Calculated properties

AgMnO4 in P21/c, (010) surface, 12.5 Å film / r²SCAN / ionization potential (IP): 6.6 eV
TiPtSe4 in C2/m / SOGGA (remark: doubtful: it includes the strain energy of another functional's geometry) / ΔHf: -0.7 eV per atom
Ge4C in R-3m / GFN1-xTB (tight binding) / DOS near EF (about ±0.4 eV): 0.125 states/eV per atom
monoclinic Cs₂BaSn₂Te₄ in No. 12, neutral Sn vacancy defect (VSn), cell size N_atoms = 27 / r²SCAN (remark: doubtful) / cell spin magnetic moment: 0.363 Bohr magnetons / maximum local spin moment: 0.201 Bohr magnetons
tetragonal CsGdTe₄ in No. 125, (100)-oriented surface, thickness t = 10.2 Å / HISS / electron affinity χ: 3.3 eV
tetragonal LaAgOSe in No. 129, neutral Ag vacancy defect (VAg), 32-atom cell, chemical potentials of the pure elements / DFT-LDA (remark: doubtful: it includes the strain energy of another functional's geometry) / energy of formation: 0.8 eV
PtCuAl2 in Fm-3m, neutral Pt-on-Cu antisite, 32-atom cell / r²SCAN / DOS near EF (about ±0.4 eV): 0.214 states/eV per atom
orthorhombic CuGa₂AsSe₂ in No. 36 / HSE / a-axis lattice constant: 11.98 angstrom / lattice parameter b: 6.900 angstrom / c-axis length: 6.610 angstrom / ρ: 5.300 g/cm³ / average distance from each atom to its closest neighbor: 2.408 angstrom / shortest interatomic distance: 2.366 angstrom
tetragonal MnFe₂Pt₂Ni in No. 123 / r2SCAN+rVV10 (remark: not the ground state) / DOS near EF (about ±0.4 eV): 0.600 states/eV per atom / spin polarization near EF: -53.36 % / maximum local spin moment: 3.871 Bohr magnetons
In3Se4 in R-3m, Pd substituting for In (3-fold site), 1 in 12 / r2SCAN+rVV10 (remark: doubtful) / substitutional energy: 1.2 eV
rhombohedral AgSCO₃F₃ in No. 148, 2D sheet, 1-layer-thick film / SevenNet-l3i5+D3(BJ) (machine-learned potential) / ΔHf: -1.2 eV per atom
SrAuZn2Sn in I4mm, (100) surface, 6.7 Å film / r²SCAN / DOS near EF (about ±0.2 eV): 0.508 states/eV per atom
monoclinic RuO₂ (ruthenia) in No. 12, (001)-oriented surface, thickness t = 10.8 Å / TM / DOS near EF (about ±0.2 eV): 0.589 states/eV per atom
TaCo5 in Cmmm, (100) surface, 7.1 Å film / DFT-LDA / magnetization M: 0.9 μB/atom
Ba2LaRuO6 in P-1, Mn substituting for Ru, 1 in 4 / r²SCAN (remark: not the ground state) / substitutional energy: -1.2 eV
tetragonal Nb₂CoPt in No. 123, neutral antisite Co on the Pt sublattice (CoPt), 32-atom cell, chemical potentials of the pure elements / TM (remark: doubtful: it includes the strain energy of another functional's geometry) / energy of formation: 1.3 eV
CaScHf2N4 in Imma, (110) surface, 4.6 Å film / HSE / electron work function: 2.5 eV
orthorhombic Y₂Co₂Ga in No. 65, (100)-oriented surface, thickness t = 7.4 Å / r²SCAN / DOS near EF (about ±0.2 eV): 0.654 states/eV per atom / spin polarization near EF: -14.38 % / maximum local spin moment: 1.806 Bohr magnetons
ilmenite-type magnesium titanium trioxide / TPSS / calculated maximum bandgap in the neighbourhood of the Fermi energy: 3.710 eV / calculated energy of the lowest unoccupied state relative to the highest occupied state: 3.710 eV; vs lab value: band gap 3.7 eV (geikielite)
orthorhombic Cs₂NaLiTeSe in No. 24 / GGA-PBEsol / longitudinal acoustic velocity (polycrystalline average): 2.687 km/s / aggregate shear-wave velocity VS: 1.470 km/s / elastic-constant Debye temperature TD: 150.9 K
trigonal Zr₃Fe₂Cu₂P₄ in No. 164, Hf-on-Zr substitution (HfZr) (next to 6 Cu and 6 P), site fraction 1/9 / PET-OMat-S (machine-learned potential) / substitutional energy: 0.4 eV
Ta4V3Rh in P4/mmm, Mo substituting for Ta, 1 in 16 / HISS / DOS near EF (about ±0.4 eV): 0.756 states/eV per atom
V3B2 in P4/mbm, (101) surface, 6.6 Å film / GGA-PBEsol / γ_surf: 4.2 J m⁻²
orthorhombic LaCo₂GeN in No. 63 / GGA-PBEsol / longitudinal acoustic velocity (polycrystalline average): 5.577 km/s / aggregate shear-wave velocity VS: 2.953 km/s / elastic-constant Debye temperature TD: 406.8 K